gaseous phosphoryl chloride (POCl3), P atom (bonded to O and 3 Cl), free molecule / CCSD(T) with a fixed core hole on r2SCAN+rVV10 geometries / P 2p3/2 chemical shift referenced to the phosphorus atom bonded to 3 H in the free PH3 molecule: 3.99 eV
monoclinic ZrO2(-111) hydroxylated to 4.5 bridged OH groups/nm², P atom (in ClP; bonded to Cl, and to 2 O of the surface) of reacted PCl3 (split into ClP (on O) and 2 × Cl (on Zr)), surface concentration Γ = 0.75 nm⁻² / HSE06 ΔSCF on r2SCAN+rVV10 geometries (remark: not checked against measurements; other products may be lower) / P 2p3/2 chemical shift referenced to the phosphorus atom bonded to 3 Cl in the free PCl3 molecule: -2.22 eV
bare 4H-SiC(11-20), P atom (in PH2; bonded to 2 H, and to C of the surface) of reacted PH3 (split into PH2 (on C) and H (on Si)), coverage 0.93 per nm² / PBEsol ΔSCF on r2SCAN+rVV10 geometries (remark: not checked against measurements; other products may be lower) / P 2p3/2 chemical shift referenced to the phosphorus atom bonded to 3 H in the free PH3 molecule: -0.53 eV